crystal	space group	case	method	remark	surface energy [J/m^2]
SnS(0 1 0)	P2_12_12_1, #19	8.9 Å thick film	HISS	doubtful: it includes the strain energy of another functional's geometry	0.3
CaCuPtGe2	I-4m2	(100) surface, 6.3 Å film	r2SCAN meta-GGA	-	1.1
Mn8Co(1 1 0)	I4/mmm, #139	10.4 Å thick film	MEAM (force field)	-	1.6
Y5Ir4Ni(1 1 0)	P4/mmm, #123	9.4 Å thick film	HSE06 hybrid DFT	doubtful: it includes the strain energy of another functional's geometry	1.4